Computed values

CoMnAlO4 [P4122] | r2SCAN+U shifted to the HSE06 gap | long-wavelength refractive index 2.01 | optical permittivity ε$_{opt}$ 4.04 | refractive index n (λ = 589 nm) 2.08 | Δn (long-wavelength limit) 0.194 | double refraction for 589 nm light 0.232 | direct absorption edge (α = 1 μm⁻¹) 2.85 eV
AlNb(PO$_{4}$)$_{2}$(SO$_{4}$) [Cc] | r2SCAN shifted to the HSE06 gap | long-wavelength refractive index 1.72 | optical permittivity ε$_{opt}$ 2.95 | refractive index n (λ = 589 nm) 1.75 | Δn (long-wavelength limit) 0.049 | double refraction for 589 nm light 0.058 | Abbe number (ν$_{d}$) 28
ZnVF$_{6}$ [P-1] | r2SCAN+U shifted to the HSE06 gap | long-wavelength refractive index 1.61 | optical permittivity ε$_{opt}$ 2.61 | refractive index n (λ = 589 nm) 1.64 | Δn (long-wavelength limit) 0.036 | double refraction for 589 nm light 0.039 | Abbe number (ν$_{d}$) 33
ordered CaI$_{1.5}$Br$_{0.5}$ [P-3m1] | r2SCAN+rVV10 shifted to the HSE06 gap | long-wavelength refractive index 1.89 | optical permittivity ε$_{opt}$ 3.56 | refractive index n (λ = 589 nm) 1.93 | Δn (long-wavelength limit) 0.018 | double refraction for 589 nm light 0.020 | Abbe number (ν$_{d}$) 26
TlCuRuCl$_{6}$ [P2$_{1}$] | r2SCAN+rVV10 shifted to the HSE06 gap | long-wavelength refractive index 2.45 | optical permittivity ε$_{opt}$ 5.98 | refractive index n (λ = 589 nm) 0.94 | Δn (long-wavelength limit) 0.442 | double refraction for 589 nm light 1.236 | direct absorption edge (α = 1 μm⁻¹) 1.48 eV
dravite tourmaline NaMg$_{3}$Al$_{6}$Si$_{6}$O$_{18}$(BO$_{3}$)$_{3}$(OH)$_{4}$ | r2SCAN shifted to the HSE06 gap | long-wavelength refractive index 1.59 | optical permittivity ε$_{opt}$ 2.54 | refractive index n (λ = 589 nm) 1.60 | Δn (long-wavelength limit) 0.004 | double refraction for 589 nm light 0.004 | Abbe number (ν$_{d}$) 89 [experiment: refractive index = 1.65 (dravite, at 589 nm, single value), size of the birefringence = 0.018 (dravite, single crystal, at 589 nm, brown natural gem tourmaline)]
CsMnIO$_{6}$ [P312] | r2SCAN shifted to the HSE06 gap | long-wavelength refractive index 1.87 | optical permittivity ε$_{opt}$ 3.51 | refractive index n (λ = 589 nm) 1.92 | Δn (long-wavelength limit) 0.139 | double refraction for 589 nm light 0.162 | Abbe number (ν$_{d}$) 24
RbLaS₂ [R3̄m] | r2SCAN+rVV10 shifted to the HSE06 gap | long-wavelength refractive index 2.12 | optical permittivity ε$_{opt}$ 4.48 | refractive index n (λ = 589 nm) 2.21 | Δn (long-wavelength limit) 0.104 | double refraction for 589 nm light 0.127 | Abbe number (ν$_{d}$) 15